DFT results

Calculations on Pb6S5 (C2/m) (+2% biaxial strain parallel to (001)) with r²SCAN yield a lattice parameter a of 7.324 Å, a lattice parameter b of 12.71 Å, a c lattice constant of 7.098 Å, a ρ of 7.516 g/cm3, an avg. NN distance r_NN of 2.958 Å and a shortest center-to-vertex distance in the S coordination polyhedron of 2.955 Å.

Calculations on In2Ga2S3Se (P3m1) (at 4.5 GPa) with HSE06+D3 yield a lattice parameter a of 3.668 Å, a c lattice constant of 15.33 Å, a ρ of 5.059 g/cm3, an avg. NN distance r_NN of 2.422 Å, a shortest center-to-vertex distance in the Ga coordination polyhedron of 2.339 Å and a d_max from Ga to its first coordination shell of 2.418 Å.

Calculations on MoPt2-type WPt2 (external pressure of 8 GPa) with r²SCAN yield a lattice parameter a of 2.747 Å, a lattice parameter b of 3.929 Å, a c lattice constant of 8.230 Å, a ρ of 21.46 g/cm3, an avg. NN distance r_NN of 2.709 Å and a shortest center-to-vertex distance in the Pt coordination polyhedron of 2.690 Å.

With r²SCAN, we obtain for GeSi2C3 (P3m1) a lattice parameter a of 3.128 Å, a c lattice constant of 15.37 Å, a ρ of 4.204 g/cm3 and an avg. NN distance r_NN of 1.902 Å.